Calculated properties

monoclinic SbSiSe3 in P21/c, no. 14, (0 1 2)-oriented surface by r2SCAN+rVV10 (remark: may be polar) → surface formation energy 0.41 J/m2
tetragonal NiCu3Be4 intermetallic in I4/mmm, no. 139, (1 0 0)-oriented surface, non-spin-polarized by r2SCAN meta-GGA → electron work function 5.12 eV
orthorhombic TiGe7O16 in Cmmm, no. 65 by HSE06 hybrid DFT → theoretical band-gap energy 3.24 eV
rhombohedral CsFeF6 (cesium iron fluoride) in R-3, no. 148, (11-20)-oriented surface by r2SCAN meta-GGA → surface formation energy 0.10 J/m2
rhombohedral ordered In1.5Al0.5F3 in R-3, no. 148, (01-12)-oriented surface by r2SCAN meta-GGA → surface formation energy 0.14 J/m2
orthorhombic NaSiB6 in Imma, no. 74 by r2SCAN+rVV10 with the gap of HSE06, with independent particles → largest principal refractive index in the long-wavelength limit 2.75, oscillator energy in the single-oscillator model of refractive index dispersion 6.4 eV
SrBi2SnS5 in P3m1 by r2SCAN meta-GGA → theoretical direct band gap 1.45 eV
trigonal Mn2Ge (manganese germanide) in P-3m1, no. 164 by r2SCAN meta-GGA → volume per atom 14.8 Å³/atom
rhombohedral Bi2VTe4 (bismuth vanadium telluride) in R-3m, no. 166, (0001)-oriented surface by r2SCAN+rVV10 → IP 4.58 eV
SrSnV2MoO11 in Cc by r2SCAN meta-GGA → magnetic moment per atom 0.00 μB/atom
hexagonal BTO in P63/mmc, no. 194 by r2SCAN meta-GGA → ρ 5.86 g/cc, energy above the convex hull of competing phases 8 meV/atom, atomisation energy per atom 6.45 eV/atom; vs lab value: density 5.806 g/cm³ (hexagonal)
monoclinic NaZn2Cr2O10H3 in C2/m, no. 12 by r2SCAN+rVV10 → enthalpy of formation -1.70 eV/atom
rhombohedral Rb6BaSnNb6O21 in R3, no. 146 by r2SCAN, of the electrons alone, at long wavelengths → birefringence Δn 0.071, refractive index n 2.208
orthorhombic ZnBe2O3 (zinc beryllium oxide) in Cmc21, no. 36 by HSE06 hybrid DFT → theoretical band-gap energy 5.75 eV
cubic VCr2Ge (vanadium chromium germanide) in Fm-3m, no. 225 by r2SCAN meta-GGA → maximum local magnetic moment 2.15 μB, saturation magnetic polarisation Js 0.67 T, magnitude of the spin polarisation P at the Fermi energy 93 %
monoclinic Gd2Si2O7 (gadolinium pyrosilicate) in P21/c, no. 14, (0 1 0)-oriented surface by r2SCAN meta-GGA → surface formation energy 0.90 J/m2
rhombohedral Al6WO12 (aluminum tungsten oxide) in R-3, no. 148 by HSE06 hybrid DFT → magnetic moment per atom 0.00 μB/atom
δ-Sb2Te by r2SCAN+rVV10 → bulk modulus 35 GPa
tetragonal Be2Al3BS8 in P-4, no. 81 by r2SCAN meta-GGA → volume per atom 18.1 Å³/atom
rhombohedral Be3Si2O7 in R32, no. 155 by r2SCAN meta-GGA → ρ 2.49 g/cc, energy above the convex hull of competing phases 148 meV/atom, atomisation energy per atom 6.25 eV/atom
orthorhombic LaLuSc2O6 (lanthanum lutetium scandium oxide) in Pmc21, no. 26, (0 1 0)-oriented surface by r2SCAN meta-GGA → IP 5.42 eV
Sb2SeS2 in R3m by r2SCAN+rVV10 → enthalpy of formation -0.26 eV/atom
rhombohedral NiV2O6 (nickel metavanadate) in R3, no. 146 by r2SCAN+U → magnetic moment per atom 0.00 μB/atom
tetragonal CoCu6Ga3 intermetallic in P4/mmm, no. 123, (0 0 1)-oriented surface by r2SCAN meta-GGA → surface formation energy 1.55 J/m2
tetragonal YCuAsO in P4/nmm, no. 129 by r2SCAN meta-GGA → shear modulus μ 34 GPa, tensile modulus 90 GPa
tetragonal LiGa3 intermetallic in P42/mnm, no. 136 by r2SCAN meta-GGA → enthalpy of formation 0.06 eV/atom
tetragonal CoCuAl3 intermetallic in P4/nmm, no. 129 by r2SCAN meta-GGA → magnetic moment per atom 0.00 μB/atom
orthorhombic CuSbTe2 (copper antimony ditelluride) in Pnma, no. 62 by HSE06 hybrid DFT → theoretical band-gap energy 0.85 eV
rhombohedral MgIn2Se4 (magnesium indium selenide) in R-3m, no. 166 by HSE06+D3 → theoretical direct band gap 1.39 eV, ρ 5.19 g/cc, energy above the convex hull of competing phases -6 meV/atom
monoclinic CsAg3Hg2SnAs4Te2Se10 in C2, no. 5 by r2SCAN+rVV10 → maximum directional lattice thermal conductivity at room temperature from the Boltzmann transport equation with r2SCAN 0.25 W m-1 K-1
hexagonal NiPdSi (nickel palladium silicide) in P-62m, no. 189 by r2SCAN meta-GGA → volume per atom 12.4 Å³/atom
Ta2In2CS2 in R-3m, (0001) surface by r2SCAN+rVV10 → surface formation energy 0.44 J/m2